At the r2SCAN level, K$_{2}$MgGeSe$_{2}$S$_{2}$ [C2] (remark: doubtful) shows a hole effective mass m$_{h}$* harmonically averaged over directions of 1.377 m0.
At the PBEsol level, Bi$_{3}$Tl$_{3}$Se$_{2}$STe$_{3}$ [Cm] (remark: doubtful: the gap is so narrow that the bands may be inverted) shows a hole effective mass m$_{h}$* harmonically averaged over directions of 0.116 m0.
According to r2SCAN, MgTl$_{2}$SiS$_{4}$ [I-42m] has a hole effective mass m$_{h}$* harmonically averaged over directions of 0.719 m0.
According to AM05, Ca4GeTe5 [I4] has a hole effective mass m$_{h}$* harmonically averaged over directions of 0.735 m0.
At the LDA level, MgHgTeSe [Cm] shows a hole effective mass m$_{h}$* harmonically averaged over directions of 0.215 m0 and a mixing enthalpy with respect to Cm MgHgSe$_{2}$ and Cm MgHgTe$_{2}$ of -10.83 meV atom⁻¹.
At the rSCAN level, CaNbNO$_{2}$ [P4mm] (remark: doubtful) shows a hole effective mass m$_{h}$* harmonically averaged over directions of 1.104 m0.
At the TASK level, CaZn3O4 [P-4m2] shows a hole effective mass m$_{h}$* harmonically averaged over directions of 2.003 m0.
At the r2SCAN level, Ca3Zn5S5Se3 [P3m1] shows a hole effective mass m$_{h}$* harmonically averaged over directions of 0.479 m0.
At the PBEsol level, KCoS$_{2}$ [R3m] shows a hole effective mass m$_{h}$* harmonically averaged over directions of 2.094 m0, a VRH shear modulus G of 42.79 GPa, a VRH-averaged elastic modulus E of 107.8 GPa, a second-order elastic constant C$_{11}$ of 152.1 GPa and a second-order elastic constant C$_{12}$ of 54.20 GPa.
At the PBEsol level, Cd$_{4}$SSe$_{2}$Te [P-4m2] shows a hole effective mass m$_{h}$* harmonically averaged over directions of 0.143 m0, a VRH shear modulus G of 15.09 GPa, a VRH-averaged elastic modulus E of 41.23 GPa, a second-order elastic constant C$_{11}$ of 77.84 GPa and a second-order elastic constant C$_{12}$ of 32.35 GPa.
According to HSE06, Cs$_{3}$RbAu$_{2}$P$_{2}$ [Pm] has a hole effective mass m$_{h}$* harmonically averaged over directions of 0.987 m0.
According to rev-vdW-DF2, Cs$_{4}$Ag$_{2}$TaNbSe$_{8}$ [F222] has a hole effective mass m$_{h}$* harmonically averaged over directions of 1.364 m0.
According to PBEsol, HfSnGe$_{2}$O$_{8}$ [Cmm2] has a hole effective mass m$_{h}$* harmonically averaged over directions of 1.675 m0, a VRH shear modulus G of 109.3 GPa, a VRH-averaged elastic modulus E of 279.8 GPa, a Poisson's ratio (Hill) of 0.280 and an isotropic aggregate V$_{P}$ of 7.019 km/s.
At the PBEsol level, SrCa$_{3}$S$_{4}$ [R-3m] shows a hole effective mass m$_{h}$* harmonically averaged over directions of 0.480 m0, a VRH shear modulus G of 39.60 GPa, a VRH-averaged elastic modulus E of 97.15 GPa, a second-order elastic constant C$_{11}$ of 108.7 GPa and a second-order elastic constant C$_{12}$ of 30.51 GPa.
At the r2SCAN level, Na3Nb2BiO9 [P-3m1] (remark: doubtful) shows a hole effective mass m$_{h}$* harmonically averaged over directions of 1.536 m0.
According to rev-vdW-DF2, Sr$_{3}$Ca$_{3}$GeS$_{8}$ [R-3m] has a hole effective mass m$_{h}$* harmonically averaged over directions of 0.486 m0.
According to HISS, KGaGeSeS3 [P1] (remark: doubtful) has a hole effective mass m$_{h}$* harmonically averaged over directions of 2.085 m0.
According to r2SCAN, Be$_{2}$Si$_{2}$PBi$_{3}$ [C2] has a hole effective mass m$_{h}$* harmonically averaged over directions of 0.145 m0.
According to PBEsol, ZnCd$_{3}$O$_{2}$S$_{2}$ [C2] has a hole effective mass m$_{h}$* harmonically averaged over directions of 0.175 m0, a VRH shear modulus G of 20.06 GPa, a VRH-averaged elastic modulus E of 55.83 GPa, a highest zone-center phonon frequency of the computed cell of 459.3 1/cm, a mixing enthalpy with respect to I-42d Cd$_{2}$OS and I-42d Zn$_{2}$OS of 0.149 meV atom⁻¹ and a Poisson's ratio (Hill) of 0.392.
At the r2SCAN level, Ra$_{3}$Sr$_{3}$Te$_{2}$O$_{4}$ [P-1] (remark: doubtful) shows a hole effective mass m$_{h}$* harmonically averaged over directions of 0.749 m0.
At the PBEsol level, Sc$_{3}$In$_{2}$GaN$_{6}$ [P-3m1] (remark: doubtful) shows a hole effective mass m$_{h}$* harmonically averaged over directions of 0.618 m0.
According to PBEsol, Li$_{4}$AuCl$_{3}$ [Pm-3m] has a hole effective mass m$_{h}$* harmonically averaged over directions of 0.793 m0, a VRH shear modulus G of 20.66 GPa, a VRH-averaged elastic modulus E of 51.33 GPa, a second-order elastic constant C$_{11}$ of 64.91 GPa and a second-order elastic constant C$_{12}$ of 17.32 GPa.
According to optB88-vdW, Ca$_{2}$CdO$_{3}$ [Immm] has a hole effective mass m$_{h}$* harmonically averaged over directions of 1.151 m0.
At the PBEsol level, CaPbCdO$_{2}$ICl [Cm] shows a hole effective mass m$_{h}$* harmonically averaged over directions of 1.148 m0, a VRH shear modulus G of 16.55 GPa, a VRH-averaged elastic modulus E of 43.07 GPa, a highest zone-center phonon frequency of the computed cell of 493.2 1/cm, a mixing enthalpy with respect to Cm CaPbCdO$_{2}$Cl$_{2}$ and Cm CaPbCdO$_{2}$I$_{2}$ of -1.451 meV atom⁻¹ and a Poisson's ratio (Hill) of 0.301.
At the SCAN level, MgPb3O4 [P-43m] shows a hole effective mass m$_{h}$* harmonically averaged over directions of 1.002 m0.
At the MS2 level, NaLi$_{2}$As [Fm-3m] shows a hole effective mass m$_{h}$* harmonically averaged over directions of 0.323 m0.
According to GLLB-SC, SrMgZn$_{2}$H$_{8}$ [Cmmm] has a hole effective mass m$_{h}$* harmonically averaged over directions of 0.699 m0.
At the PBEsol level, Au$_{3}$VSe$_{4}$ [P-43m] shows a hole effective mass m$_{h}$* harmonically averaged over directions of 0.372 m0, a VRH shear modulus G of 15.54 GPa, a VRH-averaged elastic modulus E of 40.75 GPa, a second-order elastic constant C$_{11}$ of 63.15 GPa and a second-order elastic constant C$_{12}$ of 22.23 GPa.
At the r2SCAN level, LuGeNO$_{2}$ [Imma] shows a hole effective mass m$_{h}$* harmonically averaged over directions of 0.727 m0.
At the vdW-DF-C09 level, Sn4S5Se3 [Pm] shows a hole effective mass m$_{h}$* harmonically averaged over directions of 0.643 m0.
At the PBEsol level, PbSb2O6-type calcium metaantimonate ((0001) biaxial strain, ε$_{∥}$ = -4.5%, ε$_{⊥}$ = 0) (remark: doubtful) shows a hole effective mass m$_{h}$* harmonically averaged over directions of 2.334 m0.
At the GLLB-SC level, BaCa$_{2}$S$_{3}$ [P-3m1] shows a hole effective mass m$_{h}$* harmonically averaged over directions of 0.673 m0.